Crystal; Space group; Functional; Remark; Result
intermetallic ZrPt9Sn2; P4/mmm; r2SCAN meta-GGA; -; "ε_2^inter(0.5 eV) 18; ε_2^inter(0.75 eV) 20; ε_2^inter(1 eV) 28; ε_2^inter(1.25 eV) 37; ε_2^inter(1.5 eV) 34; ε_2^inter(2 eV) 40"
francium protactinium fluoride (Fr3PaF8); I4/mmm; r2SCAN shifted to the HSE06 gap with spin–orbit coupling; -; "n_∞ 1.54; clamped-ion dielectric permittivity ε(∞) 2.38; refractive index n (λ = 589 nm) 1.55; double refraction at long wavelengths 0.001; birefringence Δn at 589 nm 0.001; Abbe number 63"
thallium yttrium bismuth selenide (Tl3YBi2Se6); C2/m; r2SCAN+rVV10 shifted to the HSE06 gap; -; "b-axis refractive index at 589 nm 4.47; principal refractive index at 589 nm (axis close to the bc-plane normal) 4.48; n (λ = 589 nm, E at 4° to c) 4.70"
scandium manganese silicide (ScMnSi); P4/nmm; r2SCAN meta-GGA; -; E_f -0.65 eV per atom
barium copper fluoride (BaCuF5); Imma; r2SCAN meta-GGA; -; E_f -2.77 eV per atom
tantalum vanadium fluoride (Ta2VF12); P-1; r2SCAN+U+rVV10; -; "mean Bader basin volume V_Bader of Ta 8.7 Å3; mean Bader basin volume V_Bader of V 10.2 Å3; mean Bader basin volume V_Bader of F 14.4 Å3"
Sr3CuSb2O9; C2/m; r2SCAN meta-GGA; elastically unstable; "single-crystal elastic constant C44 1.8 GPa; single-crystal elastic constant C55 71.8 GPa; single-crystal elastic constant C66 30.5 GPa; single-crystal elastic constant C15 18.8 GPa; single-crystal elastic constant C25 3.2 GPa; single-crystal elastic constant C35 13.6 GPa"
mercury chloride (HgCl); I4/mmm; r2SCAN+rVV10; -; "average Hg Bader charge 0.54 e; average Cl Bader charge -0.54 e"
hafnium iron ruthenium silicide (HfFeRuSi); F-43m; r2SCAN meta-GGA; -; "m*_DOS (electrons) 6.0 m_0; conduction band effective density of states N_c at 300 K 3.7e+20 cm⁻³; splitting between the lowest and second-lowest conduction bands 0.00 eV; hole eff. mass 0.32 m_0; valence-band density-of-states effective mass 0.65 m_0; VB effective density of states at 300 K 1.3e+19 cm⁻³"
intermetallic Sc2InAl; Pmmm; r2SCAN meta-GGA; -; magnetization M 0.00 Bohr magnetons per atom
intermetallic CoCu2; Cmcm; r2SCAN meta-GGA; metallic, and in good metals electrons carry most of the heat; "bulk-to-shear modulus ratio 2.88; longitudinal speed of sound 5.17 km s⁻¹; transverse sound velocity 2.52 km s⁻¹; average acoustic velocity 2.83 km s⁻¹; Debye temperature T_D 375 K; minimum lattice contribution to the thermal conductivity 1.1 W/m·K"
rubidium sodium rhodium fluoride (Rb3Na2RhF9); P-3m1; r2SCAN meta-GGA; -; in-plane (ab) hole effective mass 5.9 m_0
intermetallic NaCdIn2; Cmcm; r2SCAN meta-GGA; -; "ε_2^inter(0.5 eV) 28; ε_2^inter(0.75 eV) 41; ε_2^inter(1 eV) 48; ε_2^inter(1.25 eV) 40; ε_2^inter(1.5 eV) 41; ε_2^inter(2 eV) 26"
MnPd4Ag; C2/m; r2SCAN meta-GGA; -; "mean Bader basin volume V_Bader of Mn 11.2 Å3; mean Bader basin volume V_Bader of Pd 16.2 Å3; mean Bader basin volume V_Bader of Ag 15.6 Å3"
Ba2Mg2As2O; C2/m; r2SCAN meta-GGA; -; single-crystal elastic constant C46 5.1 GPa
Mg8RhAg2; C2/m; r2SCAN meta-GGA; -; "hyperbolic spectral bandwidth Δ(ħω) 0.00 eV; mean imaginary part of the interband dielectric function from 800 to 2500 nm 40"